{"formula": "amorphous SiO2 surface bearing 4.1 OH groups per nm²", "case": "reaction O-H* + O-Fe(C5H5)* → (O)2Fe* + CpH (later ligand exchange; following O-H* + FeCp2 → O-Fe(C5H5)* + CpH; the grafted Fe is bonded to one O and one OH of the surface), in-plane supercell area 1.45 nm²", "xc": "HSE06-D3(BJ)//r2SCAN+rVV10", "remark": "not checked against measurements; may be largely strain; one patch of a glass that a learned potential made; the path was followed in a higher electronic state", "desorption energy of the gaseous product [eV]": 1.26}
{"formula": "zinc-blende ZnS", "sg": "F-43m, no. 216", "case": "point defect Sb_Zn", "xc": "r2SCAN with HSE06 band edges", "remark": "a charge may not be stable; an unsure finite-size correction; the host's gap may be too narrow", "trap level Et − Ev (+3/+2) [eV]": 0.10, "trap depth Ec − Et (+3/+2) [eV]": 3.28}
{"formula": "amorphous indium zinc oxide with an atomic In:Zn ratio of 5:1", "case": "O atom (bonded to 4 In; 3.62 Å from the defect) at interstitial H (charge -1; as a hydroxyl; nearest metals Zn at 2.5 Å, Zn at 2.7 Å, In at 2.8 Å, In at 2.8 Å and In at 2.9 Å)", "xc": "r²SCAN", "remark": "not checked against measurements; a learned potential made the glass; it may ionize in a larger cell; metals trap two of the electrons, and in HSE06 such forms are almost never as stable as charge +1; without the cell's charged background, about 0.2 eV higher per unit of positive charge; with the core hole its sign may differ", "initial-state contribution to the O 1s binding energy shift from the average over O atoms in the defect-free film [eV]": 0.23, "initial-state ΔBE(O 1s) vs. the same atom without the defect [eV]": 0.17}
{"formula": "bare m-HfO2(-111) with adsorbed C2H2", "case": "intact molecule, surface coverage 0.76 nm^-2", "xc": "HSE06-D3//r2SCAN+rVV10", "adsorbate binding energy Eb (more negative = stronger binding) [eV]": -1.36}
{"formula": "gallium nitride (GaN)", "case": "nearest-neighbor F_N–Fe_Ga pair, charge +1, spin 2, about Cs symmetry, nucleus: Ga with 4 N at 1.91 to 1.95 Å, 3.31 Å from the atom with the most spin", "xc": "DD-PBE0 on HSE06 geometries", "CQ(⁶⁹Ga) [MHz]": -9.16, "spin density integrated over the atom's Voronoi cell [electrons]": 0.009}
{"formula": "amorphous gallium zinc oxide with an atomic Ga:Zn ratio of 1:2", "case": "O atom (bonded to 4 Zn; 2.56 Å from the defect) at an O vacancy holding one H (charge +1; as H on metal; the missing O was bonded to 4 Zn; nearest metals Zn at 1.7 Å, Zn at 1.9 Å, Zn at 2.1 Å, Zn at 2.4 Å and Zn at 3.4 Å)", "xc": "LAK on r2SCAN geometries", "remark": "such values missed their lab check; a learned potential made the glass", "¹⁷O quadrupolar coupling constant C_Q [MHz]": 1.98}
{"formula": "solid Fe(C7H5Cl2)(C5H5) (C7H5Cl2 has SMILES ClC(Cl)=C[c-]1cccc1)", "case": "P21/c molecular crystal with 4 formula units in the primitive unit cell", "xc": "r2SCAN+rVV10//rev-vdW-DF2", "remark": "the same calculation in rev-vdW-DF2 missed its lab check on differences between like compounds", "vibrationless sublimation energy Δ_subE at 0 K [kJ/mol]": 111.6, "Δ_subH at 298 K [kJ/mol]": 106.4}
{"formula": "amorphous indium zinc oxide with an atomic In:Zn ratio of 2:1", "case": "In atom (with a share of the trapped electrons; neighbours O at 2.02, 2.06, 2.13 and 2.14 Å; nearest metal In at 3.05 Å; 3.73 Å from the defect) at an O vacancy (charge 0; the missing O was bonded to 3 In and 1 Zn; nearest metals In at 1.6 Å, Zn at 1.8 Å, In at 2.0 Å, In at 2.9 Å and In at 3.7 Å)", "xc": "r²SCAN", "remark": "such values missed their lab check, which had only other elements; a learned potential made the glass; includes a lasting rearrangement of the glass", "C_Q (e²qQ/h) of ¹¹⁵In [MHz]": -288, "quadrupolar asymmetry": 0.79}